[transition-state theory with Eckart tunneling on CCSD(T)//ωB97X-D3(BJ)] protolytic elimination of HI from Ta(NH₂)₃I₂ + NH₃ to form Ta(NH₂)₄I in the gas phase (remark: the same calculation in ωB97M-V missed its lab check on rates; its basis overbinds saddles with such heavy atoms, so the barrier is probably too low): log10 of the bimolecular rate constant in cm³/(molecule·s) at 100 °C (high-pressure limit) = -18.3, log10 of the bimolecular rate constant in cm³/(molecule·s) at 200 °C (high-pressure limit) = -17.3, log10 of the bimolecular rate constant in cm³/(molecule·s) at 300 °C (high-pressure limit) = -16.6, log10 of the bimolecular rate constant in cm³/(molecule·s) at 400 °C (high-pressure limit) = -16.1
[transition-state theory with Eckart tunneling on ωB97M-V//ωB97X-D3(BJ)] gas-phase protolysis Ti(N(CH3)2)2Cl2 + N2H4 → Ti(N(CH3)2)(NH2NH)Cl2 + HN(CH3)2 (remark: this method missed its lab check on rates): log10 of the bimolecular rate constant in cm³/(molecule·s) at 100 °C (high-pressure limit) = -19.1, log10 of the bimolecular rate constant in cm³/(molecule·s) at 200 °C (high-pressure limit) = -18.5, log10 of the bimolecular rate constant in cm³/(molecule·s) at 300 °C (high-pressure limit) = -18.0, log10 of the bimolecular rate constant in cm³/(molecule·s) at 400 °C (high-pressure limit) = -17.6
[transition-state theory with Eckart tunneling on r2SCAN-D4//ωB97X-D3(BJ)] gas-phase silylation Cu(dmap)2 + SiH2Cl2 → Cu(SiHCl2)(dmap) + Hdmap, Hdmap: 1-dimethylamino-2-propanol, dmap: 1-dimethylamino-2-propoxide (remark: not checked against measurements): log10 of the bimolecular rate constant in cm³/(molecule·s) at 100 °C (high-pressure limit) = -23.8, log10 of the bimolecular rate constant in cm³/(molecule·s) at 200 °C (high-pressure limit) = -22.1, log10 of the bimolecular rate constant in cm³/(molecule·s) at 300 °C (high-pressure limit) = -21.0, log10 of the bimolecular rate constant in cm³/(molecule·s) at 400 °C (high-pressure limit) = -20.3
[transition-state theory with Eckart tunneling on r2SCAN-D4//ωB97X-D3(BJ)] the gas-phase abstraction Rh(MeCp)(chd) + H → Rh(cyclo[CH2CHCHCHCHCH])(MeCp) + H2, chd: 1,3-cyclohexadiene (remark: not checked against measurements): log10 of the bimolecular rate constant in cm³/(molecule·s) at 100 °C (high-pressure limit) = -8.8, log10 of the bimolecular rate constant in cm³/(molecule·s) at 200 °C (high-pressure limit) = -9.0, log10 of the bimolecular rate constant in cm³/(molecule·s) at 300 °C (high-pressure limit) = -9.2, log10 of the bimolecular rate constant in cm³/(molecule·s) at 400 °C (high-pressure limit) = -9.3
[transition-state theory with Eckart tunneling on PW6B95-D3(BJ)//ωB97X-D3(BJ)] formation of SiH₂(CH₃)(N(CH₃)₂) and BH₂CH₃ by gas-phase ligand metathesis of SiH(CH₃)₂(N(CH₃)₂) with BH₃ (remark: not checked against measurements; the pair may be trapped as a complex): log10 of the bimolecular rate constant in cm³/(molecule·s) at 100 °C (high-pressure limit) = -18.4, log10 of the bimolecular rate constant in cm³/(molecule·s) at 200 °C (high-pressure limit) = -17.5, log10 of the bimolecular rate constant in cm³/(molecule·s) at 300 °C (high-pressure limit) = -16.9, log10 of the bimolecular rate constant in cm³/(molecule·s) at 400 °C (high-pressure limit) = -16.5
[transition-state theory with Eckart tunneling on r2SCAN-D4//ωB97X-D3(BJ) (ωB97X-V for some structures)] exchange reaction WHBr₄(g) + BH₃(g) → WH₂Br₃(g) + BH₂Br(g) (remark: not checked against measurements; a far lower saddle may exist; overstated, as the saddle lies below the reactants; another path may be far faster; strong spin-orbit coupling is left out): log10 of the bimolecular rate constant in cm³/(molecule·s) at 100 °C (high-pressure limit) = -9.7, log10 of the bimolecular rate constant in cm³/(molecule·s) at 200 °C (high-pressure limit) = -10.4, log10 of the bimolecular rate constant in cm³/(molecule·s) at 300 °C (high-pressure limit) = -10.9, log10 of the bimolecular rate constant in cm³/(molecule·s) at 400 °C (high-pressure limit) = -11.2
[transition-state theory with Eckart tunneling on CCSD(T)//ωB97X-D3(BJ)] protolytic elimination of HF from GaF₂I + HI to form GaFI₂ in the gas phase (remark: the same calculation in ωB97M-V missed its lab check on rates; overstated, as the saddle lies below the reactants; its basis overbinds saddles with such heavy atoms, so the barrier is probably too low): log10 of the bimolecular rate constant in cm³/(molecule·s) at 100 °C (high-pressure limit) = -11.5, log10 of the bimolecular rate constant in cm³/(molecule·s) at 200 °C (high-pressure limit) = -11.8, log10 of the bimolecular rate constant in cm³/(molecule·s) at 300 °C (high-pressure limit) = -12.0, log10 of the bimolecular rate constant in cm³/(molecule·s) at 400 °C (high-pressure limit) = -12.1
[transition-state theory with Eckart tunneling on r2SCAN-D4//ωB97X-D3(BJ)] the gas-phase protolysis BCl2NH2 + NH3 → BCl(NH2)2 + HCl (remark: the same calculation in ωB97M-V missed its lab check on rates): log10 of the bimolecular rate constant in cm³/(molecule·s) at 100 °C (high-pressure limit) = -17.3, log10 of the bimolecular rate constant in cm³/(molecule·s) at 200 °C (high-pressure limit) = -16.4, log10 of the bimolecular rate constant in cm³/(molecule·s) at 300 °C (high-pressure limit) = -15.8, log10 of the bimolecular rate constant in cm³/(molecule·s) at 400 °C (high-pressure limit) = -15.3